Calculated properties

| Crystal | System | Functional | Remark | Result |
|---|---|---|---|---|
| bare Mo(110) | band of the rock of CH3 bonded to Ga and Mo (the lower in wavenumber of 2 such; one mode per cell) at the reacting site after the step GaMe3 → GaMe2* + Me*, 1.1 nm² cell | r²SCAN+rVV10 | not checked against measurements; the product may have lower forms | IR band intensity per simulation cell (electric field along the surface normal) 2.3 km/mol |
| alpha-cristobalite SiO2 (101) surface carrying 4.9 × 10¹⁴ single silanols/cm² | band of the O-H stretch of OH bonded to Zn (one mode per cell) at the reacting site before the step Zn-O-H* + HfCl4 → Zn-O-HfCl3* + HCl (earlier: ZnMe2 binds at O-H and loses Me as CH4, then H2O replaces the grafted group's Me with OH, releasing CH4), cell area 1.6 nm² | PBEsol | not checked against measurements | IR band intensity per simulation cell (electric field along the surface normal) 4.5 km/mol |
| bare Ru(0001) | band of the C-H stretch of CH3 bonded to N (the 4th highest in wavenumber of 4 such; one mode per cell) at the reacting site after the step Ti(NMe2)4 → Ti(NMe2)3* + NMe2*, 1.0 nm² cell | r²SCAN+rVV10 | not checked against measurements; the product may have lower forms | IR band intensity per simulation cell (electric field along the surface normal) 0.8 km/mol |
| β-Si3N4(0001) with 6.0 NH2/nm² and 6.0 NH/nm² | band of the symmetric N-H stretch of weakly hydrogen-bonded NH2 bonded to Si (one mode per cell) at the reacting site after the step N-H* + RuCp2 → N-Ru(C5H5)* + CpH, cell area 1.5 nm² | PBEsol | not checked against measurements; the product may have lower forms; rough, from few k-points | per-cell infrared absorption intensity summed over x and y in the surface plane 25 km/mol |
| otherwise H-covered Si(111) | band of the antisymmetric Si-H stretch of SiH3 bonded to Si (one mode per cell) at the reacting site after the step Si2H6(g) → Si2H5* + H* (at two neighbouring top atoms (bare Si and bare Si)), 1.2 nm² cell | PBEsol | not checked against measurements; the product may have lower forms | IR band intensity per simulation cell (electric field along the surface normal) 0.1 km/mol |
| hydroxylated α-Al2O3(0001), with 15.3 bridging OH per nm² | band of the antisymmetric deformation of CH3 bonded to Si (4 modes per cell) at the reacting site after the step O-H* + O-SiMe2(NMe2)* → (O)2SiMe2* + HNMe2 (earlier: SiMe2(NMe2)2 binds at O-H and loses NMe2 as HNMe2), 1.4 nm² cell | r²SCAN+rVV10 | not checked against measurements; the product may have lower forms | IR band intensity per simulation cell (electric field along the surface normal) 2.6 km/mol |
| Ir(111)-(2×2)-O (fcc hollow, 1/4 ML) | band of the umbrella of CH3 bonded to Pt (the lower in wavenumber of 2 such; 2 modes per cell) at the reacting site after the step Pt(MeCp)Me3 → C9H15Pt* + H* (Pt(MeCp)Me3 dissociates at a C-H bond of the ring's methyl), cell area 1.0 nm² | PBEsol | not checked against measurements; the product may have lower forms | IR band intensity per simulation cell (electric field along the surface normal) 1.5 km/mol |
| hydroxylated monoclinic HfO2(-111) slab carrying 2.3 bridging and 2.3 terminal OH groups per square nanometer | band of the bend of OH bonded to two Hf (the highest in wavenumber of 3 such; one mode per cell) at the reacting site after the step O-H* + Si2Cl6 → O-Si(SiCl3)Cl2* + HCl (SiCl3 = trichlorosilyl), cell area 1.3 nm² | PBEsol | not checked against measurements; the product may have lower forms | IR band intensity per simulation cell (electric field along the surface normal) 1.5 km/mol |
| amorphous InGaZnO4 with 6.9 OH per nm² | band of the antisymmetric deformation of CH3 bonded to N (4 modes per cell) at the reacting site before the step O-H* + O-SiMe2(NMe2)* → (O)2SiMe2* + HNMe2 (earlier: SiMe2(NMe2)2 binds at O-H and loses NMe2 as HNMe2), 1.2 nm² cell | rev-vdW-DF2 | not checked against measurements; one small patch, and a learned potential made the glass | IR band intensity per simulation cell (electric field along the surface normal) 3.9 km/mol |